crystal; symmetry; case; functional; remark; result
amorphous InGaZnO_x (In/Ga/Zn molar ratio 1/4/1); -; "Zn atom (with a share of the trapped electrons; neighbours O at 1.98, 2.00 and 2.12 Å; nearest metal Ga at 2.47 Å; 1.71 Å from the defect) at an O vacancy (charge 0; the missing O was bonded to 1 In, 2 Ga and 1 Zn; nearest metals Ga at 1.5 Å, Zn at 1.7 Å, Ga at 2.3 Å, In at 2.3 Å and Ga at 3.5 Å)"; LAK on r2SCAN geometries; "such values missed their lab check; a learned potential made the glass"; "quadrupole coupling C_Q of ⁶⁷Zn 14.6 MHz; field-gradient asymmetry η 0.89"
A-type lanthanum oxide; -; zirconium-aluminum pair (Zr(La)–Al(La)), 0 charge state, S = 1/2, symmetry close to Cs; HSE06; this charge is never the stable one; "net spin on all the Al atoms 0.01 electrons; net spin on all the La atoms 0.17 electrons; net spin on all the O atoms 0.35 electrons; net spin on all the Zr atoms 0.47 electrons"
bixbyite yttrium oxide; -; nitrogen-for-oxygen substitution (N(O)), spin state with total moment 0 μB for defect charge +1 and 1 μB for defect charge 0; r²SCAN; "one charge is never the lowest (negative U); the spin is unsure; the carrier changes its orbital on the way; one vibration describes it poorly; the host also self-traps holes; such barriers missed their lab check, and real ones can be far lower"; classical capture barrier from the configuration-coordinate curves (hole capture at charge 0) 0.43 eV
rutile TiO2; P42/mnm; Os on Ti's site, charge +2, spin 1, about C2h symmetry, nucleus: Ti with 6 O at 1.90 to 2.10 Å, 3.65 Å from the atom with the most spin, mean of 2 alike; HSE06; hardly checked against measurements for such a metal; "isotropic ⁴⁷Ti hyperfine coupling a -1.59 MHz; axial ⁴⁷Ti hyperfine coupling b (A∥ = a + 2b) -0.28 MHz"
PtCu3; Pm-3m; cleavage fracture on (111) planes, Cu₃Au-type, interplanar spacing 2.13 Å at the cut, Cu and Pt exposed on both fracture surfaces; r²SCAN; -; "density of broken bonds 51.1 per nm²; longitudinal elastic stiffness along the plane's normal 307 GPa"
gaseous Sc(NMe2)2(OH); -; name: bis(dimethylamido)(hydroxo)scandium; PBE0-D3(BJ)//ωB97X-D3(BJ); not checked against measurements; "vertical ionization energy 7.32 eV; adiabatic ionization energy 7.03 eV; adiabatic electron affinity 0.30 eV; anion vertical detachment energy 0.57 eV"
surface step Al(acac)(CH3)2* → Al(acac)(CH3)* + CH3* over Mo(111); -; acac: acetylacetonate; RPBE//rev-vdW-DF2; -; "activation barrier from the adsorbed reactant 0.57 eV; energy of the transition state relative to the gas-phase reactant -0.58 eV"
O vacancy with 2 N in place of 2 O beside it near the interface of monoclinic HfO2(001) on amorphous SiO2; -; d = 0.7 Å from interface 1 into m-HfO2; HISS; "one site in one model; a metastable level in HSE06; involves a charge at which two N have bonded as N2 or its anion; the defect moves or rebonds away from this site; a nearby site is lower; a lower state of another sort isn't counted; the same calculation in HSE06 missed its lab check"; transition level above valence band of monoclinic HfO2 (+4/+3) 2.00 eV
4H-SiC; P63mc; Ti on Si's site next to interstitial F, 4H polytype, charge +1, on the Si site with 4 C at 1.88 to 1.89 Å, atom: F with 1 C at 1.45 Å and 1 Ti at 1.86 Å, part of the defect; r2SCAN ΔSCF; such values missed their lab check, which had only other elements; "core-level F 1s binding-energy shift (relative to F on C's site at charge +1) -0.31 eV; initial-state part of the F 1s shift (relative to F on C's site at charge +1) -0.20 eV; final-state (screening) part of the F 1s shift (relative to F on C's site at charge +1) -0.11 eV"
gas-phase dissociative electron attachment e⁻ + P(NH2)(OtBu)2 → P(NH2)(OtBu)⁻ + OtBu; -; -; B2GP-PLYP-D3(BJ)//ωB97X-D3(BJ); not checked against measurements; thermochemical threshold energy at 0 K 3.43 eV
monoclinic ZrO2; P21/c; N on O's site next to Sc on Zr's site, charge -1, spin 1/2, on the O site with 4 Zr at a mean 2.21 Å, about C1 symmetry, nucleus: N with 3 Zr at 2.15 to 2.21 Å and 1 Sc at 2.56 Å, part of the defect and with the most spin; HSE06; this charge is never the stable one; net p spin on the atom (in its PAW sphere) 0.508 electrons
Al3Ni2; P-3m1; zinc-for-nickel substitution (Zn(Ni)); optB86b-vdW on r2SCAN geometries; not checked against measurements; solution energy (against bulk Zn and bulk Ni) 1.42 eV
clean (111) surface of copper; -; "Cl atom (in Cl3Mo; bonded to Mo, and to Cu of the surface; one of 2 alike) of the adsorbed product of the step MoCl4* → MoCl3* + Cl* (earlier: MoCl5 dissociates at its bond to Cl), adsorption density 1.14 nm⁻²"; r2SCAN ΔSCF on r2SCAN+rVV10 geometries; "its lab check passed, but had no case like this; the product may have lower forms"; core-level Cl 2p3/2 binding energy (from the Fermi level, calibrated to one measured line) 198.44 eV
a-SiO2 with 4.1 surface OH sites per nm²; -; "band of the skeletal bend at C bonded to three C and Ru (mixed with the antisymmetric Ru-C stretch of CH bonded to two C and Ru; one mode per cell) at the reacting site before the step O-H* + O-Ru(EtCp)* → (O)2Ru* + EtCpH (earlier: Ru(EtCp)(dmpd) binds at O-H and loses dmpd as Hdmpd; dmpd = 2,4-dimethylpentadienyl), in-plane cell area of 1.5 nm²"; rev-vdW-DF2; "not checked against measurements; one small patch, and a learned potential made the glass"; infrared intensity (per cell, field normal to the surface) 0.0 km/mol
gaseous CF3OCF3; -; name: bis(trifluoromethyl) ether; binary-encounter-Bethe (BEB) theory on G0W0 levels//ωB97X-D3(BJ); not checked against measurements; "total electron-impact ionization cross section at 15 eV 0.0153 Å²; total electron-impact ionization cross section at 20 eV 0.908 Å²; total electron-impact ionization cross section at 30 eV 4.00 Å²; total electron-impact ionization cross section at 50 eV 7.93 Å²; total electron-impact ionization cross section at 70 eV 9.77 Å²; total electron-impact ionization cross section at 100 eV 10.8 Å²"
an intermediate of the gas-phase silylation Rh(acac)(cod) + SiH2Cl2 → Rh(SiHCl2)(cod) + Hacac; -; "singlet, whose only reacting bonds are the old Rh-O and the new Rh-Si; Hacac: acetylacetone (enol), acac: acetylacetonate, cod: 1,5-cyclooctadiene"; ωB97X-D3(BJ); -; "H-O distance (bond that the reaction forms) 2.43 Å; H-O Mayer bond order (bond that the reaction forms) 0.00"
IrCl(CO)3* → Ir(CO)3* + Cl* on Ir(111) precovered with 15.5 Zn/nm²; -; in-plane cell area 1.03 nm²; harmonic transition-state theory on rev-vdW-DF2; "this method missed its lab check on clean surfaces' barriers; DFT didn't follow the whole path; may be too fast, as any rise to the separated fragments isn't counted"; log10 of the reaction probability per collision from the gas (300 °C) 0.0
bare α-Al2O3(0001); -; reaction Al* + 3 HCl(g) + THF(g) → Al vacancy holding 3 H + AlCl3(THF)(g) at a top Al atom (originally bonded to 3 O), 1.37 nm² cell; RPBE//r2SCAN+rVV10; not checked against measurements; overall reaction energy per atom removed -2.30 eV
solid C3H6AsN (SMILES C[As](C)C#N); -; molecular crystal, space group P-1, 2 formula units per primitive cell; r2SCAN-D4//rev-vdW-DF2; the same calculation in rev-vdW-DF2 missed its lab check on differences between like compounds; "static sublimation energy (no vibrations) 70.6 kJ/mol; sublimation enthalpy at 298 K 65.4 kJ/mol; D4 dispersion part of the static sublimation energy 28.9 kJ/mol"
amorphous InGaZnO_x (In/Ga/Zn molar ratio 3/2/1); -; "Ga atom (bonded to 4 O; 2.29 Å from the defect) at interstitial H (charge -1; as H on metal; nearest metals In at 1.8 Å, Ga at 1.9 Å, Ga at 2.3 Å, In at 2.6 Å and Ga at 3.7 Å)"; r²SCAN; "such values missed their lab check; a learned potential made the glass; usually not the lowest form at this charge; includes a lasting rearrangement of the glass"; "quadrupole coupling C_Q of ⁷¹Ga 18.6 MHz; field-gradient asymmetry η 0.40"
Nb4N3; I4/mmm; iron diffusion by exchange with a vacancy, substituting for Nb, as a complex with a vacant Nb site; r²SCAN; -; "Bader charge of Fe (in the lowest state) 0.59 e; magnetic moment of Fe (in the lowest state) 3.11 μB; relaxation volume (in the lowest state) -5.3 Å³; shortest Fe-N distance (in the lowest state) 2.22 Å; shortest Fe-Nb distance (in the lowest state) 2.82 Å"
Si(111), with one OH on each top Si atom; -; band of the O-H stretch of weakly hydrogen-bonded OH bonded to Si (one mode per cell) at the reacting site after the step O-H* + MoO2Cl2 → O-MoO2Cl* + HCl, 1.2 nm² cell; rev-vdW-DF2; "an idealized termination; the product may have lower forms"; mean length of the stretching bonds 0.976 Å
amorphous In-Ga mixed oxide with a molar In-to-Ga ratio of 1:5; -; "O atom (bonded to 3 Ga; 3.16 Å from the defect) at an O vacancy (charge 0; the missing O was bonded to 3 Ga; nearest metals Ga at 1.5 Å, Ga at 1.5 Å, Ga at 3.4 Å, Ga at 3.7 Å and Ga at 3.7 Å)"; r²SCAN; "such values missed their lab check; a learned potential made the glass; includes a lasting rearrangement of the glass"; "quadrupole coupling C_Q of ¹⁷O 6.60 MHz; field-gradient asymmetry η 0.29"
*CNC(CH3)NC → *CNC(CH2)NC + *H over Ni(111); -; -; RPBE//rev-vdW-DF2; -; activation barrier from the adsorbed reactant 2.08 eV